Computed values

formula; symmetry; system; functional; remark; formation energy [eV]
rhombohedral iron chlorine boracite; -; neutral boron vacancy (site 3 of 3), 48-atom supercell, referenced to the pure elements; DFT-LDA; doubtful: it includes the strain energy of another functional's geometry; 5.08
Ti5Pt3; P63/mcm, No. 193; neutral titanium vacancy (15-fold site), supercell of 32 atoms, under titanium-rich conditions; HSE; doubtful: it includes the strain energy of another functional's geometry; 3.94